DFT results

Task: estimate the MACE-MPA-0 (machine-learned potential) result for trigonal Zr4Si2CN [P-3m1, No. 164].
Answer: formation energy from the elements -0.95 eV atom⁻¹

Task: estimate the r2SCAN result for monoclinic Cd3Zn3S2Se4 [Pm, No. 6] (+1.6% (001) biaxial strain, out-of-plane dimension fixed).
Answer: average electron effective mass 0.12 m_e

Task: estimate the WC result for tetragonal Y3ZnN [P4/mmm, No. 123].
Answer: volume per atom 20.2 Å³ per atom

Q: What does GAM give for Sr2Cu2ZnO2Se2 [I4/mmm]?
A: The volume per atom is 18.4 Å³ per atom.